| compound | space group | theory | mean atomic volume [A^3/atom] |
|---|---|---|---|
| Lu17Al6WO36 | P1, No. 1 | PBE0 | 12.4 |
| La4ZrN4 | R-3m, No. 166 | r2SCAN | 19.0 |
| Ag40ZrSi7O32 | Cm, No. 8 | r²SCANh | 14.3 |
| ScAlN2 | P6_3mc, No. 186 | r²SCAN+rVV10 | 11.2 |